Simulation summary

1. a 2-atom Ti cluster on monolayer 1T-HfS2, unreacted with the surface: HSE06+D3(BJ)//r²SCAN+rVV10 (remark: the same calculation in r2SCAN+rVV10 missed its lab check; the program warned about an electronic state; its magnetic state differs between methods) energy of the heaped or upright form less the flat-lying form 2.86 eV
2. Cu_6 on H-terminated Si(100)-(2×1), one H per dimer atom, non-reacted adsorption configuration: r²SCAN+rVV10 (remark: this method missed its lab check; rests on an intact structure that is metastable against reacting with the surface; the flat form isn't level) energy of the heaped or upright form less the flat-lying form 0.08 eV
3. 6-atom copper cluster on the α-cristobalite SiO2(101) surface functionalized with 4.9 Si-CH3 groups/nm², non-reacted adsorption configuration: r²SCAN+rVV10 (remark: this method missed its lab check; a lower flat form between the capping groups may have been missed) energy of the heaped or upright form less the flat-lying form -0.63 eV
4. a 5-atom Pt cluster on bare TiN(100), unreacted with the surface: RPBE (remark: the same calculation in r2SCAN+rVV10 missed its lab check; a larger cell may hold a lower, longer shape) energy of the heaped or upright form less the flat-lying form 0.01 eV